Formula, Space group, Functional, Result
ZnCdV2O7, C2, PBEsol, mean distance from Zn to its 6 nearest neighbours 2.104 Å; mean distance from Cd to its 6 nearest neighbours 2.321 Å
monoclinic SrHfZn3CdSb4, Pm, PBEsol, mean distance from Zn to its 6 nearest neighbours 2.866 Å; mean distance from Cd to its 6 nearest neighbours 2.923 Å
orthorhombic ZrVZn, Imma, PBE, mean distance from Zn to its 6 nearest neighbours 2.664 Å
SrHfZn4Sb4, P2/m, PBEsol, mean distance from Zn to its 6 nearest neighbours 2.795 Å
orthorhombic Pb6ZnSnSe3Te5, Amm2, PBEsol, mean distance from Zn to its 6 nearest neighbours 2.950 Å
monoclinic SrHfZn2Cd2Sb4, P2/m, PBEsol, mean distance from Zn to its 6 nearest neighbours 2.761 Å; mean distance from Cd to its 6 nearest neighbours 2.954 Å
monoclinic ZnCdBi4O12, Pm, r²SCAN, mean distance from Zn to its 6 nearest neighbours 2.168 Å; mean distance from Cd to its 6 nearest neighbours 2.303 Å